We ran rev-vdW-DF2 on CH₂CCH₂ adsorbed on Si-terminated IrSi(011) (axes b < a < c) precovered with 16.5 Si per nm² (cell cross-section 1.57 nm^2) (remark: the surface itself rearranges) and found that its shortest bond from adsorbate C to surface Si is 1.90 Å, its longest C-H bond length within the adsorbate is 1.11 Å and its longest C-C bond length within the adsorbate is 1.51 Å.
We ran rev-vdW-DF2 on CH2N(CH)CH2CH2N adsorbed on Co/Si-terminated CoSi2(110) and found that its shortest bond from adsorbate C to surface Si is 1.90 Å, its shortest bond from adsorbate C to surface Co is 1.97 Å, its shortest bond from adsorbate N to surface Co is 2.04 Å, its shortest bond from adsorbate N to surface Si is 1.76 Å, its longest C-N bond length within the adsorbate is 1.48 Å and its C-C bond length within the adsorbate is 1.55 Å.
We ran rev-vdW-DF2 on CH₃ on the Co/Si-terminated (100) facet of CoSi after preadsorption of 1.9 Cp rings per nm² (cell cross-section 1.56 nm^2) and found that its shortest bond from adsorbate C to surface Si is 1.93 Å, its shortest bond from adsorbate C to surface Co is 2.34 Å, its shortest bond from adsorbate H to surface Co is 1.82 Å and its longest C-H bond length within the adsorbate is 1.16 Å.
When adsorbed CH₃C(CH)CH₃ on the Mo–Si-terminated t-MoSi₂(110) surface (t = tetragonal) is calculated with rev-vdW-DF2, the shortest bond from adsorbate C to surface Si is 1.88 Å, the shortest bond from adsorbate C to surface Mo is 2.27 Å, the shortest bond from adsorbate H to surface Mo is 2.08 Å and the longest C-C bond length within the adsorbate is 1.53 Å.